compound  space group  system  experiment  method  remark  result
YScAlN3  No. 8  -  -  PET-OMat-S (machine-learned potential)  without LO-TO splitting  highest optical phonon frequency at Γ 679 cm-1
Li4Cu2AgAl  No. 166  -  -  PBEsol  -  density of states N(E) averaged over approximately E_F ± 0.2 eV 0.354 states/eV per atom
PdTaNbSe6  No. 8  -  -  r2SCAN+rVV10  -  cell volume per atom 22.2 Å^3/atom
ordered Zr0.5Ti0.5Si2  No. 38  -1% uniaxial deformation along [010]  -  PBEsol  -  DOS at the Fermi level 0.193 states/eV per atom; total energy per atom referenced to zero strain 1.019 meV per atom; σ (uniaxial, tension positive) -2.138 GPa
wurtzite InAs  -  under biaxial strain of +1% in the (0001) plane, other dimensions fixed  -  SevenNet-0 (machine-learned potential)  -  total energy per atom referenced to zero strain 1.647 meV per atom; mean in-plane normal stress in the tension-positive convention 0.861 GPa
NbW  Cmmm  at 6 GPa  -  PBEsol  -  density of states N(E) averaged over approximately E_F ± 0.2 eV 0.591 states/eV per atom
AlNO4  No. 82  -  -  PBEsol  -  lowest zone-center optical phonon frequency (negative if imaginary) 177.6 cm-1; one-third of the trace of the high-frequency dielectric tensor 2.743; directionally averaged long-wavelength refractive index 1.656; birefringence (n_e − n_o) -0.004
Fe2Pb  No. 194  -  -  PBEsol  -  cell volume per atom 15.2 Å^3/atom
Sn4SeSTe2  No. 10  -  -  PBEsol  -  ΔE_f -0.36 eV/atom
Y4MnCuTi2O12  No. 2  -  -  PBE  -  maximum first-shell Mn–neighbour separation r_max 2.274 Å
TiNbVN3  No. 44  +3% [100] uniaxial strain, lateral dimensions fixed  -  PBE  -  magnetic moment 0.15 μ_B/atom
Na5V2O6  No. 162  -  -  PBE+U  -  cell volume per atom 13.2 Å^3/atom
B2TaNbO8  No. 119  -1% uniaxial deformation along [110]  -  LDA  -  hole effective mass (harmonic mean over directions) 1.838 m0; total energy per atom referenced to zero strain 0.790 meV per atom; σ (uniaxial, tension positive) -2.696 GPa
GeSSe  -  2D slab  -  PET-OMat-S (machine-learned potential)  -  in-plane ⟨Y_2D⟩ 56.75 N/m
ordered Mg0.5Zn0.5O  No. 115  -  -  PBE+U  -  cell volume per atom 11.9 Å^3/atom
CdHg4STe4  No. 44  -  -  mBJ  -  computed bandgap 0.18 eV
Mg2ZnSTe2  No. 156  -  -  LDA  -  computed E_g (direct) 0.373 eV
TiLi2Al  Fm-3m  -  -  RPBE  -  bulk modulus B 58 GPa
LaZnPO  No. 129  (100) biaxial strain, ε = +1%  -  PET-OMAD-S (machine-learned potential)  without LO-TO splitting  highest optical phonon frequency at Γ 400 cm-1
NaLiAl2O4  No. 7  -  -  PBE  -  computed bandgap 4.09 eV
GeBi3SbTe7  No. 156  under an applied pressure of 2 GPa  -  LDA  -  computed bandgap 0.27 eV
Mg3Zn3S5Se  No. 156  -  -  r2SCAN  -  hole effective mass (harmonic mean over directions) 0.483 m0
NiSi  No. 225  -  NiSi (Pnma): formation enthalpy -86.1 kJ/mol (298 K)  RPBE  -  ΔE_f 0.10 eV/atom
KRbSeBr6  No. 129  -  -  MACE-MPA-0 (machine-learned potential)  -  highest Γ-point phonon frequency of the simulation cell 203.8 cm-1; ΔE relative to the I-4m2 configuration -0.521 meV per atom